First-principles data

An O atom (bonded to 3 In, 1 Ga and 1 Zn; to 2 In, 1 Ga and 1 Zn without the defect; 3.81 Å from the defect) at interstitial H (charge +1; as a hydroxyl; nearest metals Zn at 2.3 Å, Ga at 2.5 Å, In at 2.6 Å, Zn at 2.8 Å and In at 2.9 Å) in amorphous InGaZnO4 of low density (5.53 g/cm³) was studied in r2SCAN (remark: such values missed their lab check; a learned potential made the glass), where its NQCC C_Q for ¹⁷O equals -1.92 MHz and its asymmetry parameter η of the electric field gradient tensor equals 0.70.
Within r2SCAN on r2SCAN+rVV10 geometries, the adsorbed product of the step La-O-H* + HfCl4 → La-O-HfCl3* + HCl (earlier: LaCp3 binds at O-H and loses Cp as CpH, then H2O replaces the grafted group's Cp with OH, releasing CpH (twice)) on hydroxylated α-cristobalite SiO₂(101) (single silanols, 4.9 OH/nm²) (adsorbed at a surface density of 0.61 × 10¹⁴ per cm²) (remark: the product may have lower forms) is found to have an adsorbate-induced vacuum level shift relative to the adsorbate-free surface of 0.21 eV.